- YVSe4 [I4_1/a]: r2SCAN formation energy -1.12 eV/atom
- MgHfPtPd [F-43m]: HSE06 (remark: doubtful: it includes the strain energy of another functional's geometry) formation energy -1.00 eV/atom